{"formula": "Pt2AgS4", "sg": "I41/amd, #141", "case": "Te dopant on a S site, 1/16 substitution", "xc": "r²SCAN", "substitution energy [eV]": 0.29}
{"formula": "TiMo6", "sg": "Fmmm, #69", "xc": "MACE-MPA-0 (machine-learned potential)", "mean atomic volume [Å3/atom]": 15.8}
{"formula": "SnGe4", "sg": "Cm, #8", "case": "neutral Ge vacancy (site 8 of 8), 30-atom host supercell, Ge-rich regime", "xc": "MACE-MPA-0 (machine-learned potential)", "defect formation enthalpy ΔH_f [eV]": 1.02}
{"formula": "ZnO", "sg": "F-43m, #216", "case": "Br dopant on an O site, 1/16 substitution", "xc": "GGA-PBEsol", "remark": "doubtful", "substitution energy [eV]": 2.58}